monoclinic ordered Al0.75In0.25P0.25As0.25Sb0.5 (Cm) was studied in MACE-MPA-0 (machine-learned potential), where its ΔEf equals -0.24 eV/atom. Within r2SCAN meta-GGA, tetragonal cobalt platinum silicide (CoPtSi4) (P4/mmm) (remark: doubtful: the cell and its end members may not have kept one structure) is found to have an enthalpy of mixing ΔH_mix from the Fm-3m end members CoSi2 and PtSi2 of -19.53 meV per atom. Within HSE06+D3, TiAs2S6 (R3) (+1.5% biaxial strain in the (0001) plane) is found to have an a-axis lattice constant of 6.282 Å, a unit-cell parameter c of 19.88 Å, a density of 2.861 g/cm³, an average nearest-neighbour interatomic distance of 2.200 Å, a shortest As–X distance (X in the first shell) of 2.169 Å and a longest As bond length in the first coordination shell of 2.346 Å. Within rev-vdW-DF2, monoclinic AsSb3Se4Te2 (Pm) (remark: doubtful: the gap is so narrow that the bands may be crossed or inverted) is found to have a calculated bandgap energy of 0.04 eV. Within WC, monoclinic SrGeS2 (Pm) is found to have a ΔEf of -1.38 eV/atom. SrPtGa (P-6m2) was studied in mBEEF, where its cell volume per atom equals 24.4 Å^3/atom. Within vdW-DF3-opt1, rhombohedral intermetallic La3FeBi (R3m) (biaxially strained by +2% in the (0001) plane) is found to have a calculated bandgap energy of 0.00 eV. Within AM05, tetragonal Au2ZnSiO4 (I-4) is found to have a calculated bandgap energy of 0.00 eV. orthorhombic niobium vanadium nitride (Nb2VN3) (Amm2) was studied in HSE06 hybrid DFT, where its calculated bandgap energy equals 0.00 eV. Within r2SCAN meta-GGA, Be2SeS (Cmmm) is found to have a ΔEf of -1.02 eV/atom. trigonal SrMg2AsP (P-3m1) (2/2 superlattice) was studied in PBEsol+D3, where its conduction-band effective mass equals 0.37 m_e. monoclinic AlGa3NAs3 (Pm) was studied in MACE-MPA-0 (machine-learned potential), where its ΔEf equals -0.32 eV/atom.